Simulation summary

[GGA-PBEsol] In4Al2AsPSb4 (C2): energy of formation = -0.1 eV/atom
[r²SCAN] Ta2SrBaN2O4 (No. 107): energy of formation = -2.6 eV/atom
[GGA-PBEsol] Ra2LaMoO6 (Fm-3m): density of states within about 0.2 eV of the Fermi level = 0.374 states/eV per atom
[GFN1-xTB (tight binding)] anatase TiO2 (I41/amd), +1.5% uniaxial strain along [110]: energy relative to the unstrained cell = 1.319 meV/atom, uniaxial stress, positive in tension = 2.768 GPa